Simulation summary

| crystal | system | functional | remark | result |
|---|---|---|---|---|
| tetragonal P42/nmc ZrO2 with Ce substituting 12.5% of the cations | film constrained in plane to the (001) net of the polar phase, biaxially strained by -2%, own lowest-energy orientation, alloy modeled by one Zr28Ce4O64 SQS | DFT-PBEsol | the same calculation in r2SCAN+rVV10 missed its lab check | ⟨ε^S⟩, static relative permittivity 44.5; static relative permittivity perpendicular to the film (constant strain, fourfold axis normal to the film) 22.6; smallest principal static relative permittivity, strain-clamped 22.6; intermediate principal component of the static permittivity tensor (clamped) 50.4; largest principal low-frequency dielectric constant, clamped (fixed strain) 60.4 |
| Lu-doped, O-deficient tetragonal Hf0.5Zr0.5O2 (P42/nmc) with Lu on 18.8% of cation sites and compensating vacancies on 4.69% of O sites | unstressed, disorder represented by a single Hf13Zr13Lu6O61 quasirandom cell | DFT (r2SCAN) | the same calculation in r2SCAN+rVV10 missed its lab check; the tetragonal cell is distorted, and is tetragonal only on average; nearer to cubic than to tetragonal | ⟨ε^S⟩, static relative permittivity 31.0; smallest principal static relative permittivity, strain-clamped 28.0; intermediate principal component of the static permittivity tensor (clamped) 29.2; largest principal low-frequency dielectric constant, clamped (fixed strain) 35.7 |
| 8-formula-unit CaTiO3 perovskite supercell with 4 Y substituted for Ca and 4 Al for Ti | single stress-free SQS, space group P1, pseudocubic axes a ≤ b ≤ c, single-domain response at 0 K and constant strain | r2SCAN+rVV10 with PBEsol's Born charges and ε∞ | this method missed its lab check; the perovskite cell's tilts and polarity may come from its cation order; the cell is polar, so this may be a frozen ferroelectric's response; r2SCAN+rVV10 overestimates undoped CaTiO3's permittivity | Tr(ε_static)/3 33.6; static dielectric constant ε0 in the a direction 36.2; static dielectric constant along b 34.0; static relative permittivity along the c axis 30.7 |
| m-phase Hf0.5Zr0.5O2 (P21/c), Ca dopant at 3.12% of cation sites, O vacancies at 1.56% (charge-compensating) and 3.12% (uncompensated) of O sites | unstressed, disorder represented by a single Zr16Hf15CaO61 quasirandom cell | hybrid DFT (HSE06) | not checked against measurements | ⟨ε^S⟩, static relative permittivity 18.5; one third of the trace of the optical dielectric tensor 4.73; smallest principal static relative permittivity, strain-clamped 15.5; intermediate principal component of the static permittivity tensor (clamped) 19.1; largest principal low-frequency dielectric constant, clamped (fixed strain) 20.7 |
| Hf0.5Zr0.5O2 (polar orthorhombic, No. 29) doped with Al and W on 12.5% and 6.25% of the cation sites respectively | unstressed, disorder represented by a single Hf13Zr13Al4W2O64 quasirandom cell | r2SCAN+rVV10 | - | ⟨ε^S⟩, static relative permittivity 26.9; static dielectric constant for E ∥ a (long axis), clamped cell 19.8; clamped static relative permittivity along b 30.3; static k value along the polar c axis at fixed strain 30.7 |
| tetragonal P42/nmc HfO2 with Ce substituting 12.5% of the cations | film constrained in plane to the (111) net of the polar phase, biaxially strained by -2%, own lowest-energy orientation, alloy modeled by one Hf28Ce4O64 SQS | DFT (r2SCAN) | the same calculation in r2SCAN+rVV10 missed its lab check; the tetragonal cell is distorted, and is tetragonal only on average | ⟨ε^S⟩, static relative permittivity 26.1; static relative permittivity perpendicular to the film plane, strain held fixed, 4-fold axis inclined about 55° to the normal 21.8; smallest principal static relative permittivity, strain-clamped 18.0; intermediate principal component of the static permittivity tensor (clamped) 25.2; largest principal low-frequency dielectric constant, clamped (fixed strain) 35.1 |
| polar Pca2₁ phase of ZrO2 with 9.38 cat.% Ti | unstressed, disorder represented by a single Zr29Ti3O64 quasirandom cell | DFT (r2SCAN) | - | ⟨ε^S⟩, static relative permittivity 29.4; static dielectric constant for E ∥ a (long axis), clamped cell 22.9; clamped static relative permittivity along b 31.9; static k value along the polar c axis at fixed strain 33.5 |
| (Ba, F) co-doped anatase TiO2 (1 Ba_Ti + 2 F_O in 8 f.u.) | lowest-energy configuration found, relaxed to zero stress, space group P-42m, parent anatase axes with a ≤ b, single domain at 0 K and constant strain | r2SCAN+rVV10 with PBEsol's Born charges and ε∞ | this method missed its lab check | Tr(ε_static)/3 39.7; static dielectric constant ε0 in the a direction 47.5; static dielectric constant along b 47.5; static relative permittivity along the c axis 24.0 |
| polar orthorhombic ZrO2 (space group 29) with cation-site Yb at 18.8% and compensating O vacancies on 4.69% of the O sublattice | unstressed, disorder represented by a single Zr26Yb6O61 quasirandom cell | hybrid DFT (HSE06) | the polar phase is strongly distorted | ⟨ε^S⟩, static relative permittivity 28.2; static dielectric constant for E ∥ a (long axis), clamped cell 22.9; clamped static relative permittivity along b 25.7; static k value along the polar c axis at fixed strain 35.9 |
| Mg-doped, O-deficient tetragonal HfO2 (P42/nmc) with Mg on 9.38% of cation sites and compensating vacancies on 4.69% of O sites | unstressed, disorder represented by a single Hf29Mg3O61 quasirandom cell | r2SCAN+rVV10 | this method missed its lab check; the tetragonal cell is distorted, and is tetragonal only on average; nearer to cubic than to tetragonal | ⟨ε^S⟩, static relative permittivity 25.5; smallest principal static relative permittivity, strain-clamped 23.5; intermediate principal component of the static permittivity tensor (clamped) 24.1; largest principal low-frequency dielectric constant, clamped (fixed strain) 28.9 |
| O-deficient, Mg-doped monoclinic ZrO2 (P21/c), 6.25% of cation sites holding Mg and 3.12% of O sites empty for charge neutrality | unstressed, disorder represented by a single Zr30Mg2O62 quasirandom cell | hybrid DFT (HSE06) | - | ⟨ε^S⟩, static relative permittivity 18.5; smallest principal static relative permittivity, strain-clamped 16.2; intermediate principal component of the static permittivity tensor (clamped) 19.2; largest principal low-frequency dielectric constant, clamped (fixed strain) 20.1 |
| La,Ga-codoped polar orthorhombic (Pca2_1) Hf0.5Zr0.5O2 with La on 6.25% and Ga on 6.25% of the cation sites and compensating vacancies on 3.12% of the O sites | unstressed, disorder represented by a single Hf14Zr14La2Ga2O62 quasirandom cell | hybrid DFT (HSE06) | - | ⟨ε^S⟩, static relative permittivity 23.1; static dielectric constant for E ∥ a (long axis), clamped cell 21.0; clamped static relative permittivity along b 23.1; static k value along the polar c axis at fixed strain 25.2 |
| polar orthorhombic Hf0.5Zr0.5O2 (space group 29) with cation-site La at 6.25% and compensating O vacancies on 1.56% of the O sublattice | unstressed, disorder represented by a single Hf15Zr15La2O63 quasirandom cell | DFT (r2SCAN) | - | ⟨ε^S⟩, static relative permittivity 24.7; static dielectric constant for E ∥ a (long axis), clamped cell 21.7; clamped static relative permittivity along b 25.9; static k value along the polar c axis at fixed strain 26.5 |
| Mg-doped, O-deficient tetragonal Hf0.5Zr0.5O2 (P42/nmc) with Mg on 3.12% of cation sites and compensating vacancies on 1.56% of O sites | film constrained in plane to the (111) net of the polar phase, biaxially strained by +2%, own lowest-energy orientation, alloy modeled by one Zr16Hf15MgO63 SQS | DFT (r2SCAN) | the same calculation in r2SCAN+rVV10 missed its lab check; the tetragonal cell is distorted, and is tetragonal only on average | ⟨ε^S⟩, static relative permittivity 28.6; static relative permittivity perpendicular to the film plane, strain held fixed, 4-fold axis inclined about 55° to the normal 27.6; smallest principal static relative permittivity, strain-clamped 20.2; intermediate principal component of the static permittivity tensor (clamped) 31.4; largest principal low-frequency dielectric constant, clamped (fixed strain) 34.1 |
| polar Pca2₁ phase of ZrO2 with 6.25 cat.% Ti | (001) growth plane, +1% biaxial strain, disorder represented by a single quasi-random Zr30Ti2O64 supercell | DFT-PBEsol | not checked against measurements | ⟨ε^S⟩, static relative permittivity 30.0; through-thickness static dielectric constant at fixed strain 31.9; one third of the trace of the optical dielectric tensor 5.62; static dielectric constant for E ∥ a (long axis), clamped cell 24.6; clamped static relative permittivity along b 33.5; static k value along the polar c axis at fixed strain 31.9 |
| tetragonal (P42/nmc) ZrO2 with La on 6.25% of the cation sites, Y on 6.25% of the cation sites and compensating vacancies on 3.12% of the O sites | stress-free, one quasi-random Zr28La2Y2O62 cell | r2SCAN+rVV10 | this method missed its lab check | ⟨ε^S⟩, static relative permittivity 34.8; smallest principal static relative permittivity, strain-clamped 24.3; intermediate principal component of the static permittivity tensor (clamped) 35.5; largest principal low-frequency dielectric constant, clamped (fixed strain) 44.5 |